Computed values

Formula & Symmetry & Method & Result \\
\hline
CsGdBeS$_3$ & Cmcm & r2SCAN+rVV10 & effective mass of holes in the a direction 0.42 m₀; m$_h$* (∥ c) 7.4 m₀; effective mass of holes in the b direction 8.4 m₀ \\
SrCaCr(PO4)2 & P-1 & r2SCAN+U & effective mass of holes in the a direction 13 m₀ \\